Q: What does r2SCAN give for an O atom (bonded to 1 In and 3 Zn; 3.10 Å from the defect) at an O vacancy holding one H (charge -1; as H on metal; the missing O was bonded to 1 Ga and 2 Zn; nearest metals Zn at 1.6 Å, Ga at 1.7 Å, Zn at 2.1 Å, Zn at 2.8 Å and Zn at 3.7 Å) in underdense amorphous InGaZnO4 of density 5.24 g/cm³ (remark: such values missed their lab check; a learned potential made the glass; it may ionize in a larger cell; metals trap two of the electrons, and in HSE06 such forms are almost never as stable as charge +1)?
A: The ¹⁷O QCC (C_Q) is 1.75 MHz and the electric-field-gradient (EFG) asymmetry η is 0.49.

Task: estimate the transition-state theory on ωB97M-V//r2SCAN+rVV10 result for RuO4 adsorbed on a full inhibitor layer of CF3COOH (bound by CF3COOH + OH* → C2O2F3* + H2O; 3.4 per nm²), less one molecule per cell, on amorphous SiO2 with 4.1 OH/nm² (1.45 nm² cell, gas at 10 Pa) (remark: not checked against measurements; one patch of a glass that a learned potential made; the slab has a lower form; with estimated vibrations).
Answer: log10 of the equilibrium fractional coverage of the molecular (non-dissociated) precursor state at 250 °C, ignoring its reactions -7.6